Calculated properties

the study of adsorption in HSE06+D4 (starting from r²SCAN+rVV10's structures) predicts that AuCs₄Cl₃(201) surface in Cmmm has a CO adsorption energy (HSE06+D4) of -0.13 eV.

the study of adsorption in HSE06+D4 (starting from r²SCAN+rVV10's structures) predicts that Al₂MgSiN₄(102) surface in I4̄2m has a CO adsorption energy (HSE06+D4) of -1.54 eV.

the study of adsorption in HSE06+D4 (starting from r²SCAN's structures) predicts that Zr₂N(110) surface in P4₂/mnm has a CO adsorption energy (HSE06+D4) of -2.58 eV.

the study of adsorption in HSE06+D4 (starting from r²SCAN's structures) predicts that WTi(010) surface in Cmmm has a CO adsorption energy (HSE06+D4) of -3.14 eV.

the study of adsorption in HSE06+D4 (starting from r²SCAN's structures) gives the (110) surface of Ag2BeSnTe4 in I-4 (slab: large) a CO adsorption energy (HSE06+D4) of -0.18 eV.

the study of adsorption in HSE06+D4 (starting from r²SCAN's structures) predicts that B2 RuHf(110) surface has a CO adsorption energy (HSE06+D4) of -2.589 eV.

the study of adsorption in HSE06+D4 (starting from r²SCAN+rVV10's structures) gives the (102) surface of Cs5P2I in I4/mcm a CO adsorption energy (HSE06+D4) of -1.30 eV.

the study of adsorption in HSE06+D4 (starting from r²SCAN's structures) predicts that Bi₃SbO₇(110) surface in P1̄ has a CO adsorption energy (HSE06+D4) of -0.30 eV.

the study of adsorption in HSE06+D4 (starting from r²SCAN's structures) predicts that ScYSrTe₄(111) surface in P2/m has a CO adsorption energy (HSE06+D4) of -0.78 eV.

the study of adsorption in HSE06+D4 (starting from r²SCAN's structures) gives beta-MoZnO₄(010) surface a CO adsorption energy (HSE06+D4) of -0.35 eV.

the study of adsorption in HSE06+D4 (starting from r²SCAN+rVV10's structures) predicts that ErTlTe₂(0001) surface in R3̄m has a CO adsorption energy (HSE06+D4) of -0.27 eV.

the study of adsorption in HSE06+D4 (starting from r²SCAN+rVV10's structures) gives Ag₂Cs₃F₆(001) surface in I4/mmm a CO adsorption energy (HSE06+D4) of -0.14 eV.

the study of adsorption in HSE06+D4 (starting from r²SCAN's structures) gives Al₂PtHf₆(0001) surface in P6̄2m (remark: on one of two sides that nearly tie) a CO adsorption energy (HSE06+D4) of -3.198 eV.

the study of adsorption in HSE06+D4 (starting from r²SCAN's structures) gives SnGe₂O₆(110) surface in C2/c (slab: large) a CO adsorption energy (HSE06+D4) of -1.32 eV.

the study of adsorption in HSE06+D4 (starting from r²SCAN's structures) predicts that Ru₂MgSi(010) surface in Cmcm has a CO adsorption energy (HSE06+D4) of -2.49 eV.

the study of adsorption in HSE06+D4 (starting from r²SCAN+rVV10's structures) gives ullmannite-type IrSbSe(100) surface a CO adsorption energy (HSE06+D4) of -2.48 eV.